DFT results

trigonal ordered SnSSe0.75Te0.25 (P3m1) by DFT (LDA) -> ΔE_f -0.37 eV atom⁻¹
rhombohedral Ca2Ag3Ga (R-3m) by DFT (LDA) -> ΔE_f -0.37 eV atom⁻¹